First-principles data

diamond cubic Si (space group Fd3̄m), Zn_Si–N_Si complex, charge 0, spin 1/2, about Cs symmetry, nucleus: Si with 4 Si at 2.36 to 2.37 Å, 3.85 Å from the atom with the most spin, mean of 2 alike
functional: r²SCAN on HSE06 geometries
spin-up minus spin-down electron count in the atom's Voronoi cell: 0.018 electrons